DFT results

At the constrained RPA (on PBEsol's bands without spin) level, orthorhombic nickel iodide [Pnma, #62] shows a Hubbard parameter U of the frontier d bands in the constrained random-phase approximation of 1.2 eV, an intra-atomic exchange parameter J_cRPA for the frontier d states of 0.24 eV, a correlation strength U/W of the frontier d bands from constrained RPA of 1.06 and a ratio (cost of electron transfer between two ions)/(orbital broadening by hopping) of 1.14.